Calculated properties

Tl2In2Cr2O7 in P-3m1; PBE+U; net spin moment: 0.20 Bohr magnetons per atom
Ni4GeSi3 in Pm, uniaxially strained by +2% along [010]; PBE+rVV10L; near-Fermi-level density of states (DOS, window half-width ≈ 0.2 eV): 0.260 states/eV per atom
InAl2As3 in P3m1, same cell size and shape as InAl2P3; PBE; hole effective mass (harmonic mean over directions): 0.222 m_e
SnSiGe2 in R3m; PBE (remark: doubtful: it includes the strain energy of another functional's geometry); ΔE_f: 0.09 eV/atom
α-berlinite aluminium orthophosphate; rSCAN (remark: doubtful); hole effective mass (harmonic mean over directions): 3.821 m_e
TaVP2 in C2, -1% biaxial strain in the (001) plane; r2SCAN; mean atomic volume: 14.4 A^3/atom
TaMo3S8 in P-6m2, uniaxially strained by +4.5% along [0001]; r2SCAN+D3(BJ); lattice constant a: 3.206 angstrom; lattice parameter c: 25.69 angstrom; calculated density: 5.268 g/cm^3; mean nearest-neighbour distance: 2.419 angstrom; shortest S–neighbor distance in the first coordination shell: 2.411 angstrom; longest S–neighbour distance in the first coordination sphere: 2.441 angstrom
MgCo2O3 in P3m1, external pressure of 16 GPa; PBE (remark: doubtful); near-Fermi-level density of states (DOS, window half-width ≈ 0.2 eV): 0.692 states/eV per atom; spin polarization near the Fermi level: -56.44 %
Pb2ZrNbO6 in P4/mmm; PBE; mean atomic volume: 14.2 A^3/atom
LaYTi2O6 in P-3m1; LDA; ΔE_f: -3.53 eV/atom
MnMoGe2 in P21, -1% biaxial strain in the (001) plane; LDA; near-Fermi-level density of states (DOS, window half-width ≈ 0.2 eV): 0.723 states/eV per atom; spin polarization near the Fermi level: 3.92 %; largest local magnetic moment (spin contribution): 2.178 Bohr magnetons
Ni3Cu3Al2 in P-4m2, -1.5% biaxial strain parallel to (110), zero out-of-plane strain; PBEsol; calculated electronic band gap: 0.00 eV
Cd2WMoO8 in P2, uniaxially strained by -1.2% along [001]; PBEsol; lattice constant a: 5.049 angstrom; b-axis length: 5.910 angstrom; lattice parameter c: 4.983 angstrom; calculated density: 7.067 g/cm^3; mean nearest-neighbour distance: 1.894 angstrom; shortest Mo–neighbor distance in the first coordination shell: 1.772 angstrom
Al2WMo in C2/m, -2% isotropic strain within the (001) plane; r2SCAN; near-Fermi-level density of states (DOS, window half-width ≈ 0.2 eV): 0.495 states/eV per atom; average v_F: 7.027 10⁵ m/s; energy difference ΔE with respect to the unstrained lattice: 16.92 meV atom⁻¹; average in-plane stress (σ_xx + σ_yy)/2 (tensile > 0): -8.992 GPa
GeSiN2O in P1, P1 atomic arrangement with 71% mixed pairs; PBEsol; relative energy E_rel (reference: Cm ordering): -1.908 meV atom⁻¹
titanium(IV) oxide (TiO2) in Fd-3m; GLLB-SC; calculated minimum direct band gap: 5.751 eV [measured: TiO2 (anatase, I41/amd): smallest direct gap = 3.5 eV]
KBiZr2O6 in I-42m, external pressure of 4.5 GPa; PBEsol; calculated electronic band gap: 2.38 eV
YAlGa2N4 in Cm, on the lattice of YScGa2N4; HSEsol; calculated electronic band gap: 1.91 eV
Pb3SnTi2O9 in Cmmm, external pressure of 4.5 GPa; PET-OMat-S (machine-learned potential); mean atomic volume: 12.7 A^3/atom
wurtzite AlP in P63mc, +2.25% shear strain between [11-20] and [0001]; PBEsol; wavenumber of the lowest-lying optical phonon at the Brillouin zone centre (negative if imaginary): 97.85 cm⁻¹; orientationally averaged electronic relative permittivity ε_r,∞: 8.416; zero-frequency electronic refractive index (directional average): 2.901 [measured: unstrained AlP (F-43m): electronic permittivity = 7.56; unstrained AlP (zincblende, F-43m): refractive index = 3 (298 K)]
Heusler MnCo2Ge, same cell size and shape as MnCo2Si; PBEsol (remark: doubtful); net spin moment: 1.25 Bohr magnetons per atom [measured: unstrained MnCo2Ge (L2_1, Fm-3m): saturation moment per atom = 1.21 μB]
Ta2Nb2Si3Ge in Pm; optB88-vdW; calculated electronic band gap: 0.00 eV
TiAl3O6 in R3; PBE (remark: doubtful: it includes the strain energy of another functional's geometry); ΔE_f: -2.91 eV/atom
WMoS3Se, 2D slab, -0.8% in-plane uniaxial strain perpendicular to the shortest lattice vector; PBE0@PBE (remark: doubtful); VBM depth below vacuum: 6.43 eV